First-principles data

When GeTeO<sub>4</sub> (#65) (at 10 GPa) is calculated with GGA-PBE, the hole mass (harmonic mean over directions) is 0.560 m_e. When CoPSe<sub>3</sub> (#148) is calculated with r2SCAN+rVV10, the density is 5.403 g/cm³, the mean distance to the nearest neighbour is 2.326 Å, the lattice constant a is 6.164 Å, the lattice constant c is 18.32 Å and the mean distance from the Co site to its 6 nearest neighbours is 2.397 Å. When SnSi<sub>5</sub> (#11) is calculated with r2SCAN+rVV10, the hole mass (harmonic mean over directions) is 0.241 m_e. When Cu2Sb (P4/nmm) (-1.5% uniaxial strain along [110]) is calculated with r2SCAN+SOC, the density of states within about 0.2 eV of the Fermi level is 0.271 states/eV per atom, the energy relative to the unstrained cell is 0.951 meV/atom and the uniaxial stress, positive in tension is -1.362 GPa.